First-principles data

PBE0-D3(BJ)/SMD//B3LYP-D4 predicts that the reaction of the OH⁻ anion with GaCl2(H2O)–OGa(OH)2(H2O) (model compound for Ga2O3) that cleaves the Ga–O linkage in water (3 further explicit waters, etchant at 1 mol/L, hydrolysis) (remark: this method missed its lab check; the change with temperature is unreliable; the metal has fewer neighbors than in many solids, so may react far more easily than its film; the metal may hold too few waters; ωB97M-V's barriers on metals are below measured ones; forms with a further bridge, which can be much lower, were left out) has a lg(k/s⁻¹) per bond from Eyring theory at 80 °C and c(etchant) = 1 mol/L of 8.0. r2SCAN-D4/SMD//B3LYP-D4 predicts that the reaction of the HF2⁻ anion with Sc(OH)2(H2O)–OSc(OH)2(H2O) (model compound for Sc2O3) that cleaves the Sc–O linkage in water (3 further explicit waters, etchant at 1 mol/L, a path on which the metal first binds the new group) (remark: this method missed its lab check; the change with temperature is unreliable; the metal has fewer neighbors than in many solids, so may react far more easily than its film; the metal may hold too few waters; ωB97M-V's barriers on metals are below measured ones; forms with a further bridge, which can be much lower, were left out) has a lg(k/s⁻¹) per bond from Eyring theory at 80 °C and c(etchant) = 1 mol/L of 5.2. PBE0-D3(BJ)/SMD//B3LYP-D4 gives the aqueous oxidation of the Si-H bond of Si(SiH3)(CH3)(OH)-H (a cluster model of silicon with carbon) by peracetic acid (3 further explicit waters, etchant at 1 mol/L, multistep oxidation) (remark: this method missed its lab check) a lg(k/s⁻¹) per bond from Eyring theory at 25 °C and c(etchant) = 1 mol/L of -4.2. ωB97M-V/C-PCM//B3LYP-D4 predicts that the reaction of the OH⁻ anion with Hf(OH)3–OHf(OH)3 (model compound for HfO2) that cleaves the Hf–O linkage in water (6 further explicit waters, etchant at 1 mol/L, hydrolysis) (remark: this method missed its lab check; the change with temperature is unreliable; the metal has fewer neighbors than in many solids, so may react far more easily than its film; the metal may hold too few waters; ωB97M-V's barriers on metals are below measured ones; forms with a further bridge, which can be much lower, were left out) has a lg(k/s⁻¹) per bond from Eyring theory at 80 °C and c(etchant) = 1 mol/L of 6.6. ωB97M-V/C-PCM//B3LYP-D4 gives the reaction of In(OH)F(H2O)–OIn(OH)2(H2O) (model compound for In2O3) with HF and the H3O⁺ ion that cleaves the In–O linkage in water (3 further explicit waters, etchant at 1 mol/L, its parts already together, a path on which the metal first binds the new group) (remark: this method missed its lab check; the change with temperature is unreliable; a structure keeps a stray imaginary mode; the metal has fewer neighbors than in many solids, so may react far more easily than its film; the metal may hold too few waters; ωB97M-V's barriers on metals are below measured ones; forms with a further bridge, which can be much lower, were left out) a log10 of the Eyring rate constant per bond (s⁻¹) at 80 °C and 1 M preassociated etchant of 5.8. ωB97M-V/C-PCM//B3LYP-D4 predicts that H3O⁺-mediated V–O bond hydrolysis in VO(OH)2–OVO(OH)2 (V2O5 cluster model) in aqueous solution (3 further explicit waters, etchant at 1 mol/L, hydrolysis) (remark: this method missed its lab check; the metal has fewer neighbors than in many solids, so may react far more easily than its film; the metal may hold too few waters; ωB97M-V's barriers on metals are below measured ones; forms with a further bridge, which can be much lower, were left out) has a lg(k/s⁻¹) per bond from Eyring theory at 25 °C and c(etchant) = 1 mol/L of -1.0. r2SCAN-D4/SMD//B3LYP-D4 gives the reaction of the HF2⁻ anion with Hf(OH)3–OHf(OH)3 (model compound for HfO2) that cleaves the Hf–O linkage in water (4 further explicit waters, etchant at 1 mol/L, a path on which the metal first binds the new group) (remark: this method missed its lab check; the change with temperature is unreliable; the metal has fewer neighbors than in many solids, so may react far more easily than its film; the metal may hold too few waters; ωB97M-V's barriers on metals are below measured ones; forms with a further bridge, which can be much lower, were left out) a lg(k/s⁻¹) per bond from Eyring theory at 80 °C and c(etchant) = 1 mol/L of 5.3. r2SCAN-D4/SMD//B3LYP-D4 gives the aqueous cleavage of the Si-Si bond of SiH2(SiH3)-SiH3 (a cluster model of silicon) by HF (1 further explicit water, etchant at 1 mol/L, associative path) (remark: this method missed its lab check; the change with temperature is unreliable) a lg(k/s⁻¹) per bond from Eyring theory at 80 °C and c(etchant) = 1 mol/L of -10.4. LC-ωPBE-D3(BJ)/SMD//B3LYP-D4 predicts that the aqueous cleavage of the Cd-S bond of Cd(OH)(H2O)2-SH (a cluster model of CdS) by HBr (3 further explicit waters, etchant at 1 mol/L, its parts already together, a path on which the metal first binds the new group) (remark: this method missed its lab check; the change with temperature is unreliable; the metal has fewer neighbors than in many solids, so may react far more easily than its film; the metal may hold too few waters; ωB97M-V's barriers on metals are below measured ones) has a log10 of the Eyring rate constant per bond (s⁻¹) at 80 °C and 1 M preassociated etchant of 4.5.